DFT results

Compound  System  Theory  Oxygen-17 hyperfine interaction tensor eigenvalue closest to zero [MHz]  ¹⁷O HFC principal value A$_{ii}$ (second largest in magnitude) [MHz]  ¹⁷O A-tensor eigenvalue of largest magnitude [MHz]  Core contribution to the ¹⁷O Fermi contact term [MHz]
sapphire (Al$_{2}$O$_{3}$)  Mg$_{\mathrm{Al}}$-Y$_{\mathrm{Al}}$, charge +1, spin 1, about C1 symmetry, nucleus: O with 3 Al at 1.88 to 2.13 Å, with the most spin  HSE06  31.3  31.7  -140  48.1